Simulation summary

compound, space group, case, functional, remark, result
Bi4Sb2Se3, P-3m1, -, TASK, -, hole effective mass (harmonic mean over directions) 0.192 m_0
YbHOSe, P21/m, -, DFT-PBEsol, doubtful, hole effective mass (harmonic mean over directions) 0.727 m_0
S, Cmme, -, rVV10, doubtful: it relaxed to a cell whose proportions differ from the given one's by over 8%, hole effective mass (harmonic mean over directions) 0.473 m_0
ordered Ga0.8Al0.2P, I-4m2, -, DFT-r2SCAN, -, hole effective mass (harmonic mean over directions) 0.255 m_0
Sn3CdS3Se, R3m, -, DFT-r2SCAN, doubtful: the gap is so narrow that the bands may be inverted, hole effective mass (harmonic mean over directions) 0.329 m_0
C2H8CdN2O4Te2, P21/c, at 8 GPa, r2SCAN+rVV10, -, hole effective mass (harmonic mean over directions) 1.364 m_0
YbBr2 (ytterbium dibromide), P-3m1, -, r2SCAN+D3(BJ), doubtful: two programs disagree under rVV10, hole effective mass (harmonic mean over directions) 7.780 m_0
C3H5AuClN, P21/m, at 2 GPa, rVV10, doubtful: two programs disagree under rVV10, hole effective mass (harmonic mean over directions) 2.940 m_0
ordered K0.5Rb0.5CdIrCl6, C2, +1% uniaxial strain along [100], DFT-PBEsol, doubtful, hole effective mass (harmonic mean over directions) 2.816 m_0
C2H6Cd, P21/c, -, rVV10, doubtful, hole effective mass (harmonic mean over directions) 1.740 m_0
K3AsS4 (potassium tetrathioarsenate), I-43m, on the lattice of Rb3AsS4, DFT-PBEsol, -, hole effective mass (harmonic mean over directions) 1.645 m_0
C6H6In2F2O4, P-1, -, AK13, doubtful, hole effective mass (harmonic mean over directions) 4.899 m_0
CoSb2-type iridium dinitride, -, -, DFT-PBEsol, -, hole effective mass (harmonic mean over directions) 0.403 m_0
InGaZnO4, R3m, +3% shear strain between [11-20] and [1-100], DFT-PBEsol, doubtful, hole effective mass (harmonic mean over directions) 1.031 m_0
Cs2ScAgCl6, Fm-3m, -, DFT-r2SCAN, -, hole effective mass (harmonic mean over directions) 0.962 m_0
AuLi3S2, R32, -, DFT-PBEsol, doubtful, hole effective mass (harmonic mean over directions) 2.731 m_0
C5H5NTe3, P-1, -, optPBE-vdW, -, hole effective mass (harmonic mean over directions) 1.056 m_0
Ca4Bi2O, I4/mmm, +3.6% shear strain between [001] and [100], HLE16, -, hole effective mass (harmonic mean over directions) 0.269 m_0
Ba3MgTa2O9, P-3m1, at 6 GPa, HLE17, doubtful, hole effective mass (harmonic mean over directions) 1.494 m_0
ordered ZrSi0.5Ge0.5O4, I-4m2, -, TPSS, -, hole effective mass (harmonic mean over directions) 2.856 m_0; median energy of optical excitations 8.452 eV
H4MnSb3NS6, R3, -, DFT-PBEsol, doubtful, hole effective mass (harmonic mean over directions) 0.723 m_0
ordered Sc0.5Ga0.5YN2, Cmmm, -, DFT-r2SCAN, -, hole effective mass (harmonic mean over directions) 0.365 m_0
C7H5P, Pc, -, r2SCAN+D3(BJ)-ATM, doubtful, hole effective mass (harmonic mean over directions) 2.657 m_0
GaAl5P5As, Pmm2, +2.25% shear strain between [001] and [010], SCAN+rVV10, -, hole effective mass (harmonic mean over directions) 0.341 m_0
ordered In0.5Ga0.5N, Pmc21, -, DFT-PBEsol, -, hole effective mass (harmonic mean over directions) 0.184 m_0; VRH shear modulus G 74.90 GPa; isotropic Young's modulus in the Voigt–Reuss–Hill (VRH) scheme 194.1 GPa; ν (Hill average) 0.296; calculated Vickers hardness (empirical relation) 11.31 GPa
BiAuCs2, Cmcm, -, DFT-r2SCAN, -, hole effective mass (harmonic mean over directions) 1.357 m_0; VRH shear modulus G 4.16 GPa; isotropic Young's modulus in the Voigt–Reuss–Hill (VRH) scheme 11.26 GPa; ν (Hill average) 0.352; isotropic aggregate V_P 1.710 km s⁻¹
C14H8O2, P21/c, at 1.5 GPa, r2SCAN+D3(BJ), doubtful, hole effective mass (harmonic mean over directions) 2.631 m_0
Lu2SSe2, Immm, -, WC, -, hole effective mass (harmonic mean over directions) 0.318 m_0
C3H3BrN2O3, P21/m, "+1% biaxial strain in the (001) plane, other dimensions held", rVV10, doubtful, hole effective mass (harmonic mean over directions) 2.994 m_0
CuAlSe2 (copper aluminum selenide), P42/m, -, SCAN, -, hole effective mass (harmonic mean over directions) 0.958 m_0
ordered W0.75Mo0.25O3, Pmmm, -, DFT-r2SCAN, doubtful, hole effective mass (harmonic mean over directions) 1.668 m_0
R-Nb2O5, C2/m, +2% biaxial strain in the (010) plane, LAK, -, hole effective mass (harmonic mean over directions) 2.005 m_0